Simulation summary

Task: estimate the r2SCAN+rVV10 result for a free-standing cubic (P$\bar{4}$3m) ZrO$_2$(111) slab with 5 cation layers (with 2 H2O taken up on each face per 45 Å² cell) (remark: not checked against measurements; the film left that phase as it relaxed, and what it became depends on the search).
Answer: slab energy in excess of the bulk crystal and free H$_2$O at 0 K, divided by the total area of both surfaces 0.343 J m⁻² and ΔE vs. bulk m-phase (P21/c) and free H$_2$O at 0 K 185.1 meV per cation

Q: What does r²SCAN give for $\mathrm{Pt_{Ga}}$ in CuAu-ordered GaAlAs$_2$ (an ordered alloy)?
A: The platinum Bader net charge at a total defect charge of +2 is -0.29 e and the platinum Bader net charge at a total defect charge of -2 is -0.47 e.

Task: estimate the ωB97M-V without VV10//ωB97X-D3(BJ) result for gaseous InCl3(OH2) (name: aquatrichloroindium).
Answer: total dipole moment 4.11 D

Q: What does r²SCAN give for cubic GaAs (space group F$\bar{4}$3m) (under a constant hydrostatic pressure of 8 GPa, in tension along [100], other stresses relaxed, stress and strain counted from the hydrostatic state)?
A: The Ga-As bond length (most elongated bond of this type) under a tensile strain of 0% is 2.383 Å, the Ga-As bond length (most elongated bond of this type) under a tensile strain of 1% is 2.385 Å, the Ga-As bond length (most elongated bond of this type) under a tensile strain of 2.5% is 2.389 Å, the Ga-As bond length (most elongated bond of this type) under a tensile strain of 5% is 2.397 Å, the Ga-As bond length (most elongated bond of this type) under a tensile strain of 7.5% is 2.407 Å and the Ga-As bond length (most elongated bond of this type) under a tensile strain of 10% is 2.418 Å.

Q: What does ωB97X-D3(BJ) give for gaseous Ni(CO)(CNMe)⁺ (doublet, cation of: carbonyl(methyl isocyanide)nickel)?
A: The Hirshfeld charge on Ni is 0.39 e, the Hirshfeld charge of the carbonyl ligand is 0.23 e, the Hirshfeld charge on the methyl isocyanide ligand is 0.38 e, the Hirshfeld N$_α$ − N$_β$ for the Ni atom is 0.98, the Hirshfeld spin population on the carbonyl ligand is 0.01 and the Hirshfeld spin population on the methyl isocyanide ligand is 0.01.

Q: What does optB88-vdW//rev-vdW-DF2 give for atomic C adlayer on Si-terminated Mo$_3$Si(110) (1.35 nm² cell) (remark: not checked against measurements)?
A: The average formation energy per adsorbate with respect to CH$_4$ and H$_2$ gases, 0.7 adsorbates/nm² is 2.44 eV.

Task: estimate the optB88-vdW//r2SCAN+rVV10 result for the reaction O-H* + Mo(MeCp)(CO)2(NO) → O-Mo(CO)2(NO)* + MeCpH (Mo(MeCp)(CO)2(NO) = dicarbonyl(methylcyclopentadienyl)(nitrosyl)molybdenum) on amorphous SiO$_2$ with 4.1 OH/nm² (1.45 nm² cell) (remark: r2SCAN+rVV10 missed its lab check on barriers; one patch of a glass that a learned potential made; the slab has a lower form).
Answer: activation energy E$_a$ referenced to the adsorbed state 1.83 eV and apparent activation energy relative to the separated reactants 0.43 eV

Task: estimate the r2SCAN-D4//ωB97X-D3(BJ) result for electron-impact dissociative attachment of SnF$_3$I gas forming SnF$_3$ and I⁻ (remark: not checked against measurements).
Answer: reaction threshold energy from thermochemistry at 0 K -0.59 eV

Task: estimate the transition-state theory on PBE0-D3(BJ) with Lindemann falloff result for the gas-phase reaction Al(N(CH3)2)(CH3)2 → AlH(CH3)2 + CH3NCH2 (remark: the same calculation in ωB97M-V missed its lab check on main-group rates; the saddle lies below the separated products).
Answer: log10 of the rate constant in s⁻¹ at 300 °C in 100 Pa of N$_2$ -1.4

Q: What does r²SCAN give for tetragonal Pt$_3$Sb (space group I4/mmm) (r2SCAN structure)?
A: The ρλ along the a axis at constant λ is 39.9 ×10⁻¹⁶ Ω m², the ρλ along the c axis at constant λ is 171 ×10⁻¹⁶ Ω m² and the product of bulk resistivity and electron mean free path ρ$_{0λ}$ (constant λ, conductivity averaged over directions) is 53.6 ×10⁻¹⁶ Ω m².

Task: estimate the LAK on r2SCAN geometries result for an O atom (neighbours In at 2.17 Å (which has 5 O), In at 2.21 Å (5 O), In at 2.21 Å (5 O), In at 2.25 Å (6 O); 2.99 Å from the defect) at an O vacancy (charge +1; the missing O was bonded to 1 In, 1 Ga and 1 Zn; nearest metals Zn at 1.7 Å, Ga at 2.0 Å, In at 2.2 Å, Ga at 2.8 Å and Zn at 3.5 Å) in a-InGaZnO (In:Ga:Zn = 2:1:1) (remark: not checked against measurements; a learned potential made the glass; it may ionize in a larger cell; this form is never the stable one in HSE06).
Answer: ¹⁷O Fermi contact term -31.8 MHz, oxygen-17 principal hyperfine parameter A of smallest magnitude -24.1 MHz, ¹⁷O hyperfine coupling A$_{yy}$ (intermediate-magnitude principal value) -24.4 MHz and largest-magnitude principal component of the oxygen-17 hyperfine interaction -47.0 MHz

Task: estimate the optB88-vdW//rev-vdW-DF2 result for SiF$_3$N(CH$_3$)$_2$ on the Co/Si-terminated (100) surface of CoSi (remark: the same calculation in rev-vdW-DF2 missed its lab check on binding energies).
Answer: ΔG of adsorption at 200 °C and a pressure of 10 Pa, harmonic adsorbate model 0.44 eV, ΔG of adsorption at 300 °C and a pressure of 10 Pa, harmonic adsorbate model 0.72 eV and ΔG of adsorption at 400 °C and a pressure of 10 Pa, harmonic adsorbate model 1.00 eV

Task: estimate the rev-vdW-DF2 result for the Mo(CO)(NO)/Mo(321) adsorption system (remark: some starts fell apart, so it may be short-lived).
Answer: d_Mo–N of the adsorbed species 2.02 Å and d_N–O of the adsorbed species 1.42 Å

Q: What does r²SCAN give for α′-Ag$_3$In (space group Pm$\bar{3}$m) (remark: not checked against measurements)?
A: The S$_F$,open/S$_F$,total is 49 %, the closed hole pocket share of the Fermi surface area is 49 % and the fraction of the total Fermi surface area in closed electron pockets is 2 %.

Q: What does LAK on r2SCAN geometries give for an O atom (bonded to 2 In and 1 Ga; to 2 In and 2 Ga without the defect; 3.57 Å from the defect) at interstitial H (charge +1; as a hydroxyl; nearest metals In at 2.5 Å, In at 2.8 Å, In at 2.9 Å, In at 3.1 Å and In at 3.1 Å) in amorphous In-Ga-Zn oxide (In:Ga:Zn = 3:1:1) (remark: such values missed their lab check; a learned potential made the glass)?
A: The C_Q(¹⁷O) is 4.33 MHz.

Q: What does PBEsol give for the 8-formula-unit anatase TiO$_2$ cell containing 1 Mg_Ti and 2 F_O (lowest arrangement found, stress-free, space group Cm, the ideal anatase cell's axes a ≤ b) (remark: the same calculation in r2SCAN+rVV10 missed its lab check)?
A: The frequency of the soft mode polarized along a is 125 cm^-1, the soft-mode frequency (E ∥ b) is 165 cm^-1, the soft-mode frequency ω$_s$ in the c direction is 295 cm^-1, the soft-mode fraction of the ionic dielectric tensor component ε$_{ion}$,aa is 0.13, the b-axis soft-mode contribution normalized to the b-axis ionic dielectric constant is 0.21 and the fraction of the c-axis ionic permittivity due to the soft mode is 0.20.

Task: estimate the r2SCAN+rVV10 result for the reaction H* + H* → H2(g) (recombinative desorption) at two bonded surface atoms (Ge-H and Sn-H) on hydrogen-passivated germanium (110) surface (1.36 nm² cell) (remark: the surface rearranged as it relaxed).
Answer: TS distance between the two H atoms that become bonded 1.19 Å, d(Ge–H) at the TS (bond cleaved) 1.67 Å, d(Sn–H) at the TS (bond cleaved) 2.37 Å and lower bound on the magnitude of the imaginary frequency at the transition state 1205 cm^-1

Task: estimate the BEEF-vdW on rescaled rev-vdW-DF2 geometries result for the As_Si defect 0.6 Å beneath the Ni-terminated (100) surface of δ-Ni$_2$Si (axes b < a < c, As relaxes off the site) (remark: the same calculation in rev-vdW-DF2 missed its lab check on pure metals; the clean slab may be magnetic).
Answer: energy change on replacing one silicon atom with arsenic drawn from gaseous AsH$_3$ less 3/2 H$_2$, the removed atom going to solid silicon -0.91 eV

Task: estimate the DD-r2SCAN result for $\mathrm{Re_{Si}}$ in beta-Si$_3$N$_4$ (net spin 1 μB at charge -4 and 2 μB at charge -5, in a metastable form at charge -4) (remark: one charge is never the lowest (negative U); a lower electronic state was found; an unsure charge correction; such values missed their lab check).
Answer: vertical emission energy for radiative capture of an electron by the defect in charge state -4 1.37 eV, E$_{opt}$ (vertical), electron photoionization to the conduction band from charge -5 2.64 eV, classical (Franck-Condon) emission energy for radiative hole capture at charge -5 4.31 eV and vertical photoionization energy for hole emission from charge state -4 5.58 eV

Q: What does rev-vdW-DF2 give for tetragonal Hf$_3$Si$_2$ (space group P4/mbm)?
A: The shortest Hf-Hf interatomic distance is 3.167 Å, the shortest hafnium-silicon distance is 2.709 Å and the shortest Si-Si interatomic distance is 2.459 Å.

Q: What does r2SCAN molecular dynamics give for one impact of a neutral 35 eV Ar atom on clean (111) surface of copper (incident along the normal, aimed at a point 0.1 Å from the highest Cu atom, on a line that passes 0.10 Å from Cu at the top and 1.36 Å from Cu 2.1 Å below the top, slab at 0 K, at the moment of the greatest force on the projectile) (remark: one trajectory, not a mean)?
A: The instantaneous force on the projectile is 96.6 eV/Å, the r$_{NN}$(projectile–Cu) is 1.31 Å, the height of the topmost host atom minus that of the projectile is -1.19 Å and the E$_{kin}$,proj is 4.93 eV.

Q: What does r²SCAN give for an In atom (with a share of the trapped electrons; neighbours O at 2.05, 2.23, 2.37 and 2.63 Å; nearest metal In at 2.90 Å; 1.44 Å from the defect) at an O vacancy holding one H (charge -1; as H on metal; the missing O was bonded to 2 In and 1 Ga; nearest metals In at 1.4 Å, In at 1.8 Å, Ga at 2.3 Å, Zn at 3.4 Å and Zn at 3.4 Å) in amorphous In-Ga-Zn oxide (In:Ga:Zn = 1:3:2) (remark: not checked against measurements; a learned potential made the glass; metals trap two of the electrons, and in HSE06 such forms are almost never as stable as charge +1; without the cell's charged background, about 0.2 eV higher per unit of positive charge; with the core hole its sign may differ)?
A: The ΔE$_B$(In 1s, initial state) with respect to the pristine-film In average is 0.23 eV and the In 1s binding energy shift without final-state effects, relative to the same atom in the absence of the defect is 0.31 eV.

Q: What does B2GP-PLYP-D3(BJ)//ωB97X-D3(BJ) give for the gas-phase ion-pair formation e⁻ + LuO → Lu⁺ + O⁻ + e⁻ (remark: not checked against measurements)?
A: The reaction threshold energy from thermochemistry at 0 K is 10.63 eV.

Task: estimate the r²SCAN result for the $\mathrm{O_{i}}$–$\mathrm{B_{Si}}$ complex in diamond cubic Si (charge -1, C1 but nearly Cs symmetry, local vibrational mode: the 3rd highest of 5).
Answer: ¹¹B→¹⁰B isotope shift of the harmonic frequency for the defect's B atom 24.8 cm^-1

Task: estimate the RPBE//rev-vdW-DF2 result for bond scission in Mo(HF)NF$_4$* to give MoNF$_4$* and HF* on a β-Mo$_2$N(001) slab terminated by Mo and N atoms (remark: this method puts whole depositions too far uphill).
Answer: reaction energy with each species adsorbed separately -1.69 eV

Task: estimate the r2SCAN-D4//ωB97X-D3(BJ) result for the gas-phase dissociation InCpMe2 → InCpMe + CH3 (remark: not checked against measurements).
Answer: bond strength (BDE, 0 K) 2.22 eV

Task: estimate the HSE06 + one-dimensional multiphonon theory result for Hf on Al's site in alpha-Al2O3 (space group R-3c) (net spin 0 μB at charge +1 and 1 μB at charge 0) (remark: from an extrapolated curve; such values missed their lab check badly, and real capture can be far faster).
Answer: electron capture cross section by direct multiphonon emission at 300 K for the defect in charge state +1 4.9e-14 cm², electron capture cross section by direct multiphonon emission at 150 K for the defect in charge state +1 9.8e-14 cm², electron capture cross section by direct multiphonon emission at 450 K for the defect in charge state +1 3.2e-14 cm², electron trapping coefficient at 300 K via direct multiphonon emission, trap charge state +1 prior to capture 9.2e-07 cm³/s and activation energy of the electron capture cross-section near 300 K, charge state +1 -0.03 eV

Task: estimate the r2SCAN+rVV10 result for wurtzite-type Al$_{0.75}$Sc$_{0.25}$N with lanthanum substituted on 8.33% of the cation sites ((0001) film at -2% biaxial strain, one quasi-random Al32Sc12La4N48 cell).
Answer: average effective coordination number of Al 4.0, mean bond length of aluminum atoms 1.898 Å, average effective coordination number of La 4.0, mean bond length of lanthanum atoms 2.305 Å, average effective coordination number of Sc 3.9 and mean bond length of scandium atoms 2.075 Å

Q: What does ωB97M-V/SMD//B3LYP-D4 with no outer waters give for aqueous [Ru(C5H8NO4)(OH)(H2O)3]⁺ (octahedral, doublet, ligand bound by 1 amine N and 1 carboxyl O, protonated at carboxyl O; ligand, in any protonation state: L-glutamate)?
A: The HOMO energy level (E$_{HOMO}$) is -9.084 eV, the LUMO level (possibly a diffuse orbital) is -0.411 eV, the Gibbs energy of solvation in a continuum solvent is -389.7 kJ mol⁻¹ and the dipole moment (origin at the center of mass) is 15.81 D.

Q: What does optB88-vdW//rev-vdW-DF2 give for N$_2$(ads) → 2 N(ads) on Rh(111) with 11.9 preadsorbed F atoms per nm² (1.01 nm² cell) (remark: not checked against measurements)?
A: The reaction energy with each species adsorbed separately is 1.48 eV.

Q: What does LDA give for Pca2_1 Hf$_{0.5}$Zr$_{0.5}$O$_2$:(Al,Sc) with 6.25% Al and 6.25% Sc on the cation sublattice and 3.12% charge-compensating V_O on the O sublattice (stress-free, one quasi-random Hf14Zr14Al2Sc2O62 cell, uniform polarization reversal with oxygen crossing the cation planes, through Pbcm) (remark: not checked against measurements; a more distorted form of the stress-free polar phase is lower)?
A: The ΔE$_{sw}$ (switching barrier) is 127.0 meV per formula unit, the end-point energy difference of the switching path (final minus initial) at fixed dopant arrangement is 11.0 meV per formula unit and the half the switched polarization along c is 73.8 μC/cm².

Task: estimate the ωB97X-D3(BJ) result for gaseous AlH2Ph⁺ (doublet, cation of: dihydrido(phenyl)aluminium).
Answer: vibrational zero-point energy 2.783 eV